Q: What does Boltzmann equation in r2SCAN+U give for stranskiite (CuZn2(AsO4)2)?
A: The off-diagonal share of the phonon thermal conductivity at 300 K (Hubbard-corrected r2SCAN) is 5 % and the r2SCAN+U average phonon linewidth-to-frequency ratio at 300 K is 2.0 %.